DFT results

| Formula | Symmetry | System | Method | Average displacement of first-nearest-neighbor atoms away from the defect site [Å] | Largest displacement of a host atom [Å] |
|---|---|---|---|---|---|
| rhombohedral InSbTe3 | R3m, #160 | neutral Te-on-In antisite defect (Te_In), 35 atoms/cell | PBE+D3(BJ) | 0.049 | 0.079 |